Calculated properties

compound	symmetry	system	theory	remark	surface energy [J/m2]
HfRuSi	Pnma	(0 1 0) surface plane, 4.0 Å slab	mBEEF	doubtful: it includes the strain energy of another functional's geometry	2.47
Y4PdNi	C2/c	(0 0 1) surface plane, 10.2 Å slab	AM05	doubtful: it includes the strain energy of another functional's geometry	1.22